{"compound": "BiMnO3", "space_group": "Pnma", "system": "(001) surface, 5.4 Å film", "method": "r2SCAN", "average nearest-neighbour interatomic distance [Å]": 1.956, "extent of the slab's atomic coordinates along the surface normal [Å]": 4.070, "shortest interatomic distance d_min [Å]": 1.823}
{"compound": "tetragonal ordered PbS0.5Se0.5(100) surface", "space_group": "P4/nmm", "system": "13.0 Å thick", "method": "r2SCAN", "IP [eV]": 4.67}